{"compound": "monoclinic ZrO2", "space_group": "P21/c", "system": "Sc on Zr's site next to Sc on Zr's site, charge -1, spin 1/2, about C1 symmetry, nucleus: Sc with 7 O at 2.06 to 2.27 Å, part of the defect, 2.15 Å from the atom with the most spin", "method": "r2SCAN on HSE06 geometries", "remark": "transition-metal guests' couplings missed their lab check; this charge is never the stable one", "isotropic component of the ⁴⁵Sc hyperfine interaction [MHz]": -16.5, "axial ⁴⁵Sc HFC parameter b (A_∥ = A_iso + 2b) [MHz]": 0.35}
{"compound": "monoclinic HfO2", "space_group": "P21/c, No. 14", "system": "scandium–magnesium complex (Sc_Hf–Mg_Hf), charge 0, spin 1/2, about C1 symmetry, nucleus: Sc with 7 O at 2.10 to 2.28 Å, part of the defect, 2.28 Å from the atom with the most spin", "method": "PBEsol on HSE06 geometries", "remark": "transition-metal guests' couplings missed their lab check", "isotropic component of the ⁴⁵Sc hyperfine interaction [MHz]": -3.82, "axial ⁴⁵Sc HFC parameter b (A_∥ = A_iso + 2b) [MHz]": 0.76}
{"compound": "tetragonal rutile SnO2", "system": "substitutional scandium impurity at the tin site, charge 0, spin 1/2, about Cs symmetry, nucleus: Sc with 6 O at 2.02 to 2.26 Å, part of the defect, 2.26 Å from the atom with the most spin", "method": "r2SCAN on HSE06 geometries", "remark": "transition-metal guests' couplings missed their lab check", "isotropic component of the ⁴⁵Sc hyperfine interaction [MHz]": -12.0, "axial ⁴⁵Sc HFC parameter b (A_∥ = A_iso + 2b) [MHz]": 0.31}
{"compound": "4H-SiC", "space_group": "P63mc", "system": "As on Si's site next to Sc on Si's site, 4H polytype, charge +1, spin 1/2, on the hexagonal site of Si and the quasi-cubic site of Si, about Cs symmetry, nucleus: Sc with 5 C at 2.09 to 2.89 Å, part of the defect, 2.16 Å from the atom with the most spin", "method": "HSE", "remark": "transition-metal guests' couplings missed their lab check", "isotropic component of the ⁴⁵Sc hyperfine interaction [MHz]": 66.0, "axial ⁴⁵Sc HFC parameter b (A_∥ = A_iso + 2b) [MHz]": 32.1}